SiOCH model surface of methylated a-SiO<sub>2</sub> (2.8 Si-CH<sub>3</sub>/nm², 1.4 OH/nm²), reaction O-H* + CCTBA → O-Co2(CO)6(C6H10·H)* (CCTBA = dicobalt hexacarbonyl tert-butylacetylene), slab cell with a surface area of 1.45 nm² by r2SCAN+rVV10 (remark: this method missed its lab check on barriers; a lower path may exist; one patch of a glass that a learned potential made; the slab may have a lower form) => activation barrier (from the adsorbed state) 2.06 eV, transition-state energy (relative to the separated reactants) 1.30 eV
OH-terminated amorphous HfO<sub>2</sub> (6.7 OH nm⁻²), reaction O-H* + Hf(NEtMe)4 → O-Hf(NEtMe)3* + HNEtMe (Hf(NEtMe)4 = tetrakis(ethylmethylamido)hafnium), slab cell with a surface area of 1.19 nm² by rev-vdW-DF2//r2SCAN+rVV10 (remark: r2SCAN+rVV10 missed its lab check on barriers; crowded by its periodic images; includes a rearrangement of the surface; one patch of a glass that a learned potential made) => activation barrier (from the adsorbed state) 0.04 eV
TiN(100) (clean surface), reaction C2H5S* → C2H5* + S* at a full inhibitor layer of diethyl sulfide (bound by Et2S → C2H5S* + C2H5*; 2.2 per nm²), slab cell with a surface area of 1.78 nm² by r2SCAN+rVV10 (remark: this method missed its lab check on layers' densities and losses; the reference surface relaxed to a lower form) => activation barrier 1.59 eV
amorphous MoO3 with 4.1 OH per nm² (a model of molybdenum's native oxide), reaction Ru(tmm)(CO)3 → Ru(tmm)(CO)2* + CO (Ru(tmm)(CO)3 = tricarbonyl(trimethylenemethane)ruthenium), 1.46 nm² cell by HSE06-D3(BJ)//r2SCAN+rVV10 (remark: r2SCAN+rVV10 missed its lab check on barriers; an approximate top, which may be no true saddle; its electronic state is in doubt; one patch of a glass that a learned potential made) => activation barrier (from the adsorbed state) 1.75 eV, transition-state energy (relative to the separated reactants) 1.03 eV
amorphous Si3N4 with 4.3 NH2 and 4.3 NH per nm², reaction N-H* + Cu(hfac)2 → N-Cu(hfac)* + Hhfac (Cu(hfac)2 = bis(hexafluoroacetylacetonato)copper), 2.33 nm² cell by HSE06-D3(BJ)//r2SCAN+rVV10 (remark: r2SCAN+rVV10 missed its lab check on barriers; a lower, reacted state exists; an unconfirmed saddle; its edge-sharing tetrahedra may be unusually reactive; one patch of a glass that a learned potential made; the saddle may be that of another motion; the slab has a lower form) => activation barrier (from the adsorbed state) 1.46 eV
bare cubic-phase TaN(100) with a distortion, reaction SiMe3(NMe2) → C5H14NSi* + H* (by C-H scission, on the surface's metal atoms; SiMe3(NMe2) = (dimethylamino)trimethylsilane), slab cell with a surface area of 1.54 nm² by r2SCAN+rVV10 (remark: this method missed its lab check on barriers; a structure isn't fully relaxed; the ideal slab's distortion is peculiar to this cell) => activation barrier (from the adsorbed state) 0.72 eV, transition-state energy (relative to the separated reactants) -0.72 eV
clean CoSi<sub>2</sub>(111) surface with Si-Co-Si trilayer termination, reaction Mo(CO)6 → Mo(CO)5* + CO*, slab cell with a surface area of 1.10 nm² by RPBE//r2SCAN+rVV10 (remark: r2SCAN+rVV10 missed its lab check on barriers; a higher saddle may lie on the way; a lower, reacted state exists; includes a rearrangement of the surface; other bonds change too; the adsorbed molecule has a nearly broken bond) => activation barrier (from the adsorbed state) 0.17 eV
bare Cu(111), reaction C5H9O2* → C5H9O* + O* at a full inhibitor layer of pivalic acid (bound by tBuCOOH → C5H9O2* + ½ H2; 3.4 per nm²), 1.48 nm² cell by rev-vdW-DF2//r2SCAN+rVV10 (remark: r2SCAN+rVV10 missed its lab check on layers' densities and losses) => activation barrier 1.81 eV
dimerized Si(100)-(2×1) surface saturated with one Cl atom per dimer atom, reaction Mo(PhEt)2 → Mo(PhEt)* + PhEt (Mo(PhEt)2 = bis(ethylbenzene)molybdenum), slab cell with a surface area of 1.18 nm² by rev-vdW-DF2//r2SCAN+rVV10 (remark: r2SCAN+rVV10 missed its lab check on barriers; a lower path may exist; an electron probably moves on adsorption; from a constrained structure, not a true saddle; its electronic state is in doubt) => activation barrier (from the adsorbed state) 2.20 eV
bare Ru(0001), reaction RuO4 → RuO4* (between the inhibitors) at a full inhibitor layer of 1-octanethiol (bound by OctSH → C8H17S* + ½ H2; 5.7 per nm²), 1.57 nm² cell by rev-vdW-DF2//r2SCAN+rVV10 (remark: not checked against measurements; the adsorbed precursor is ionized, so this holds only at about one per cell; the inhibitors move aside, over an unknown barrier; the top may be a constrained point on the way into the layer) => activation barrier (from the adsorbed state) 0.96 eV
hydrogen-passivated Si<sub>0.5</sub>Ge<sub>0.5</sub>(100)-(2×1) surface with a single H on every dimer atom, reaction Si-H* + HfCp(NMe2)3 → Si-Hf(C5H5)(NMe2)2* + HNMe2 (HfCp(NMe2)3 = (cyclopentadienyl)tris(dimethylamido)hafnium), slab cell with a surface area of 1.22 nm² by r2SCAN+rVV10 (remark: this method missed its lab check on barriers; one random arrangement of the alloy) => activation barrier (from the adsorbed state) 0.56 eV, transition-state energy (relative to the separated reactants) -0.12 eV
amorphous Ta2O5 with 4.7 OH per nm², carrying the product of Mo(cht)(CO)3 → Mo(cht)(CO)2* + CO, reaction Mo(cht)(CO)2* + H2 → MoH(CO)2(cht·H)* (with further changes of bonds), 1.27 nm² cell by HSE06-D3(BJ)//r2SCAN+rVV10 (remark: not checked against measurements; a higher saddle may lie on the way; one patch of a glass that a learned potential made; other bonds change too; the slab has a lower form) => activation barrier (from the adsorbed state) 1.52 eV, transition-state energy (relative to the separated reactants) 1.37 eV
amorphous WO3 with 4.1 OH per nm² (a model of tungsten's native oxide), carrying the product of O-H* + RuCpEt(CO)2 → O-Ru(C5H5)(CO)2* + C2H6, reaction Ru(C5H5)(CO)2* + H2 → RuH(C5H5)(CO)2* + H* (with that H on an atom that held the fragment, and then RuC7H6O2 leaves to the gas), slab cell with a surface area of 1.46 nm² by r2SCAN+rVV10 (remark: not checked against measurements; one patch of a glass that a learned potential made; the precursor's own reaction is doubtful) => activation barrier (from the adsorbed state) 1.18 eV, transition-state energy (relative to the separated reactants) 1.08 eV, reaction energy (from the separated reactants to the adsorbed products, with the surface annealed) -0.22 eV, reaction energy (from the separated reactants to the separated products, with the surface annealed) 0.65 eV, desorption energy of the gaseous product 0.87 eV